Formula & Method & Remark & Result \\
\hline
P-4m2 Si3Ge(210) [diamond structure (310)] on P4mm PbTiO3(100) & r²SCAN+rVV10 & - & work of separation 1.30 J/m²; shortest distance across 1.69 Å; interface dipole 1.31 eV \\
monolayer MoTe2 on Ir(110) & r²SCAN+rVV10 with HSE06 band edges & this method failed a lab check: a barrier's change between two contacts, against spectra & electron barrier 0.752 eV; hole barrier 0.624 eV \\
SrNbO₃(100)/InGaSb₂(100) [zincblende (110)] junction & r²SCAN+rVV10 & - & shortest distance across 2.65 Å; interface dipole -0.66 eV \\
vertical germanium selenide/tin diselenide heterostructure of monolayers & r²SCAN+rVV10 with HSE06 band edges & unreliable, as it has next to no gap; this method failed a lab check: barrier for holes & hole barrier from the lower sheet into the upper -0.969 eV \\
LSO(101̄)/silver aluminum telluride (101) junction & r²SCAN+rVV10 & - & work of separation 0.67 J/m²; shortest distance across 1.77 Å; interface dipole -0.49 eV \\
P63mc InN(11-20) on Pnma CaSc2O4(100) & r²SCAN+rVV10 & - & work of separation 0.76 J/m²; shortest distance across 2.17 Å; interface dipole 1.50 eV \\
yttrium dititanate (100)/scandium tantalate (010) junction & r²SCAN+rVV10 & - & work of separation 1.49 J/m²; shortest distance across 2.01 Å; interface dipole 0.29 eV \\
Pt₃Sn(111)/strontium molybdate (001) & r²SCAN+rVV10 & - & spacing 2.25 Å \\
calcium(111)/tetragonal zirconia-structured hafnium oxide (101) & r²SCAN+rVV10 & - & spacing 2.05 Å \\
lanthanum contact on 6H-SiC(0001) & r²SCAN with HSE06 band edges & this method failed its lab check & electron barrier 0.94 eV; hole barrier 1.97 eV \\
chromia(0001)/MgAl₂C₂(0001) junction & r²SCAN+rVV10 & - & work of separation 1.45 J/m²; shortest distance across 1.95 Å; interface dipole -0.53 eV \\
amorphous Zr0.7Mg0.3O1.7 on monolayer WS2 & DFT (r2SCAN) & a learned potential made the glass; this method failed its lab check & insulator density 4.769 g/cm³; insulator's optical permittivity 4.091 \\
fcc cobalt(100)/silver aluminum sulfide (103) Schottky contact & r²SCAN+rVV10 with HSE06 band edges & this method failed a lab check: a barrier's change between two metals on one substrate & electron barrier 1.56 eV; hole barrier 1.63 eV \\
rhombohedral barium titanate (112̄0) on magnesium germanide (111) & r²SCAN+rVV10 with HSE06 band edges & - & valence offset (film less substrate) -3.58 eV; conduction offset (film less substrate) -0.34 eV \\
a-SiO₂/gallium arsenide (100) stack & r²SCAN with HSE06 band edges & a learned potential made the glass; not checked against measurements & hole barrier 2.63 eV; photoemission threshold 3.94 eV \\
WNi4 on N-terminated diamond(111) & r²SCAN with HSE06 band edges & this method failed its lab check & electron barrier 0.66 eV; hole barrier 4.64 eV \\
magnesium germanium phosphide (110) on magnesium silicon arsenide (110) & r²SCAN+rVV10 with HSE06 band edges & not checked against measurements & valence offset (film less substrate) -0.37 eV; conduction offset (film less substrate) -0.04 eV \\
YRh contact on SiGe(110) & DFT (r2SCAN) & - & interface energy -0.15 J/m² \\
cubic tantalum nitride (100)/RbNdSe₂(0001) junction & r²SCAN+rVV10 & - & shortest distance across 3.10 Å; interface dipole 0.98 eV \\
potassium arsenide (0001) on aluminum fluoride (101̄1) & r²SCAN+rVV10 with HSE06 band edges & - & valence offset (film less substrate) 8.56 eV; conduction offset (film less substrate) -1.46 eV \\
platinum(100)/1L molybdenum disulfide contact & r²SCAN+rVV10 with HSE06 band edges & this method failed a lab check: a barrier's change between two contacts, against spectra & electron barrier 0.924 eV; hole barrier 1.154 eV \\
ErMg(100)/ScAlN₂(010) [wurtzite (10-10)] Schottky contact & r²SCAN+rVV10 with HSE06 band edges & this method failed a lab check: a barrier's change between two metals on one substrate; 4f levels left out & electron barrier 1.37 eV; hole barrier 2.84 eV \\
a-La₀.₈P₀.₂O₁.₇/4H-SiC stack & DFT (r2SCAN) & a learned potential made the glass & insulator density 5.469 g/cm³; insulator's optical permittivity 3.669 \\
β-(AlₓGa₁₋ₓ)₂O₃ (x = 0.375)/β-Al₀.₅In₀.₂₅Ga₁.₂₅O₃ on a (2̄01) β-Al₀.₅In₀.₂₅Ga₁.₂₅O₃ substrate & a dielectric-dependent hybrid + spin-orbit coupling & - & electron barrier from the first layer into the second -0.243 eV; calculated first layer's gap 5.618 eV; calculated second layer's gap 5.127 eV \\
strontium indate (100)/aluminum carbide (0001) junction & r²SCAN+rVV10 & - & work of separation 1.94 J/m²; shortest distance across 1.83 Å; interface dipole 0.66 eV \\
silver aluminum telluride (101)/cadmium tin arsenide (101) junction, fit 2 & r²SCAN+rVV10 & - & work of separation 0.66 J/m²; shortest distance across 2.41 Å; interface dipole -0.13 eV \\
F-43m AlAs(110) on P-4m2 InGaAs2(100) [zincblende (110)], fit 2 & r²SCAN+rVV10 & - & work of separation 1.70 J/m²; shortest distance across 2.45 Å; interface dipole -0.10 eV \\
ruthenium dioxide (100)/cadmium diphosphide (100) Schottky contact & r²SCAN+rVV10 with HSE06 band edges & this method failed a lab check: a barrier's change between two metals on one substrate & electron barrier 1.26 eV; hole barrier 0.86 eV \\
a-Tm₀.₉Zn₀.₁O₁.₄₅/germanium stack & r²SCAN with hybrid band edges & a learned potential made the glass; this method failed its lab check; 4f levels left out & electron barrier 2.531 eV; hole barrier 2.23 eV \\
LaMg₂(110)/silver indium sulfide (101) Schottky contact & r²SCAN+rVV10 with HSE06 band edges & this method failed a lab check: a barrier's change between two metals on one substrate & electron barrier -0.12 eV; hole barrier 1.57 eV \\
VPd₂ contact on β-Ga₂O₃(010) & r²SCAN with HSE06 band edges & this method failed its lab check & electron barrier 0.25 eV; hole barrier 3.93 eV \\
NiW electrode on a-ZrO₂ & r²SCAN with HSE06 band edges & a learned potential made the glass; doubtful & hole barrier 3.686 eV \\